Calculated properties

Compound  System  Theory  Remark  Nearest surface Si distance from adsorbate H [Å]
atomic H adsorbed on Si-terminated MnP-type RhSi(011) (axes b < a < c) precovered with 12.6 Si per nm²  periodic surface cell of 1.58 square nanometres  rev-vdW-DF2  the search may have missed a lower arrangement of the layer  1.51